Simulation summary

CaSc4Pt5 (P4/mmm)
functional: r2SCAN
permittivity at 633 nm (ε1): -8.1
permittivity at 633 nm (ε2): 8.8

lanthanum copper silicide (LaCu₃Si₂) (C2/m, No. 12)
functional: r2SCAN
permittivity at 633 nm (ε1): 1.6
permittivity at 633 nm (ε2): 17